Calculated properties

1. MnGa₄CuSe₈ in No. 160, ε_biax = +3% in the (0001) plane: DFT-PBEsol unit-cell parameter a 7.700 Å, lattice parameter c 17.83 Å, D_calc 5.601 g/cm³, average nearest-neighbor distance 2.478 Å, shortest Se nearest-neighbour distance 2.383 Å, longest Se bond length in the first coordination shell 2.672 Å